{"compound": "CuIn2PS2", "space_group": "I-4m2", "method": "HSE06 with spin–orbit coupling", "undoped Seebeck coefficient at 600 K in the density-of-states scattering model [μV/K]": -806, "undoped Seebeck coefficient at 900 K in the density-of-states scattering model [μV/K]": -525}
{"compound": "AsSe2", "space_group": "C2/m", "method": "HSE06 with spin–orbit coupling", "undoped Seebeck coefficient at 600 K in the density-of-states scattering model [μV/K]": -797, "undoped Seebeck coefficient at 900 K in the density-of-states scattering model [μV/K]": -511}